Simulation summary

Within PBEsol on rescaled r²SCAN geometries, brittle cleavage along a (100) sheet of Al solutes occupying Ti lattice sites in NTi [Fm-3m] (2.79 Al per nm² or 1 per 4 primitive cells of the plane, neutral cell, cut between atomic planes 2.12 Å apart, with Ti and N outermost on both sides) (remark: not checked against measurements) is found to have a change in the work of rigid separation from the pure host value, per aluminum atom of -0.10 eV, a peak cohesive stress in unrelaxed cleavage, approximated by the stress at r2SCAN's peak-stress opening of 33.1 GPa and a relative change in maximum cleavage stress with respect to the pristine crystal, estimated at the separation where the r²SCAN traction peaks of -1.3 %.